Computed values

[transition-state theory on HSE06-D3(BJ)//r2SCAN+rVV10] hydroxylated beta-Ga2O3 (010) surface with 5.8 terminal and 5.8 bridging OH groups per square nanometre, reaction O-H* + Ti(OiPr)4 → O-Ti(OiPr)3* + iPrOH (first ligand exchange), surface supercell of 1.37 nm² (remark: r2SCAN+rVV10 missed its lab check on barriers; crowded by its periodic images; the products lie above the transition state): log10 of the rate constant of crossing the barrier in s⁻¹ (from the adsorbed state, 100 °C) = 11.7, log10 of the rate constant of crossing the barrier in s⁻¹ (from the adsorbed state, 200 °C) = 11.9, log10 of the rate constant of crossing the barrier in s⁻¹ (from the adsorbed state, 300 °C) = 12.1, log10 of the rate constant of crossing the barrier in s⁻¹ (from the adsorbed state, 400 °C) = 12.2
[HSE06 on r2SCAN geometries] amorphous In-Ga oxide (In:Ga = 2:1), O atom (bonded to 2 In and 1 Ga; 2.99 Å from the defect) at interstitial H (charge -1; as a hydroxyl; nearest metals Ga at 2.6 Å, In at 2.7 Å, In at 2.7 Å, In at 2.8 Å and Ga at 3.0 Å) (remark: such values missed their lab check; a learned potential made the glass; it may ionize in a larger cell; metals trap two of the electrons, and in HSE06 such forms are almost never as stable as charge +1): quadrupole coupling C_Q of ¹⁷O = 3.40 MHz
[r²SCAN] amorphous In-Ga-Zn-O (In:Ga:Zn = 5:1:3), O atom (bonded to 3 In and 1 Zn; 2.77 Å from the defect) at an O vacancy holding one H (charge -1; as H on metal; the missing O was bonded to 3 In and 1 Zn; nearest metals In at 1.6 Å, In at 2.0 Å, Zn at 2.1 Å, In at 2.7 Å and In at 3.4 Å) (remark: not checked against measurements; a learned potential made the glass; it may ionize in a larger cell; metals trap two of the electrons, and in HSE06 such forms are almost never as stable as charge +1; without the cell's charged background, about 0.2 eV higher per unit of positive charge; with the core hole its sign may differ): initial-state O 1s binding-energy shift (relative to its element's mean in the defect-free film) = -0.02 eV, initial-state O 1s binding-energy shift (relative to the same atom without the defect) = -0.07 eV
[r²SCAN] monoclinic ZrO2 (P21/c), C on O's site next to Si on Zr's site, charge -2, at a 4-fold site of O, C1 symmetry, atom: the defect's C, with 1 Si, 3 Zr and 3 O as neighbours (remark: the structure may be metastable in r2SCAN): on-site force constant (stiffest axis, with all other atoms held) = 26.5 eV/Å², on-site force constant (middle axis, with all other atoms held) = 16.3 eV/Å², on-site force constant (softest axis, with all other atoms held) = 13.6 eV/Å²